## monoclinic Fe3CoN4 [Pc]
MACE-MPA-0 (machine-learned potential) results
E_f: -0.03 eV/atom

## C4H8N2Te4 [C2/m]
rVV10 results
electronic density of states near the Fermi level (within about 0.4 eV): 0.101 states/eV per atom

## orthorhombic Al2InB2Sb4P [Imm2], on the lattice of InAl2B2Sb4As
LAK results
remark: doubtful
electron effective mass: 0.22 mₑ

## tetragonal strontium stannate, at 1.5 GPa
HSE06 hybrid DFT results
ΔV/V_0: -0.903 %

## tetragonal InCs2F5 [P4/mmm], +0.75% biaxial strain in the (001) plane
HSE06 hybrid DFT results
calculated minimum direct band gap: 7.029 eV

## monoclinic C10H6O6 [C2/c], at 6 GPa
optB88-vdW results
hole eff. mass (directional harmonic avg.): 1.508 mₑ

## CdZnTe2 [P-4m2], +3% uniaxial strain along [110]
TASK results
calculated E_g: 2.00 eV

## In2Al3As3Sb2 [Imm2], +1.5% biaxial strain in the (001) plane
HSE06 hybrid DFT results
d_max from In to its first coordination shell: 2.775 Å
relative change in the (001) interplanar spacing: -1.524 %

## orthorhombic silver gallium selenide (AgGaSe2) [Ama2]
OFR2 results
remark: doubtful: it includes the strain energy of another functional's geometry
E_f: -0.40 eV/atom
observed: AgGaSe2 (I-42d): formation enthalpy -239.4 kJ/mol, or -0.6203 eV/atom (298 K, EMF)

## monoclinic ordered Mg0.125Cd0.875O [Cm]
PBE0@PBE results
calculated minimum direct band gap: 1.980 eV

## MgZnGeO4 [Cm]
r²SCAN+rVV10 results
calculated minimum direct band gap: 2.532 eV

## NpBr4 [I41/amd], +1.5% biaxial strain in the (100) plane
optB86b-vdW+U+SOC results
maximum spin magnetic moment on a single atom: 2.242 Bohr magnetons
maximum magnitude of the site-projected orbital moment: 0.122 Bohr magnetons